crystal & symmetry & theory & remark & ΔH$_{f}$ [eV per atom] \\
\hline
CaMgZn2Al & I-4m2 & SevenNet-l3i5 (machine-learned potential) & - & -0.2 \\
Ti$_{2}$Ni$_{2}$Ga & P4/mbm & LDA & doubtful: it includes the strain energy of another functional's geometry & -0.5 \\